First-principles data

compound	space group	functional	volume [Å³/atom]
zirconium tin germanide (ZrSnGe)	C2/m	r²SCAN	21.2
nickel zirconium oxide (Ni₂ZrO₄)	Pc	r2SCAN+U	10.4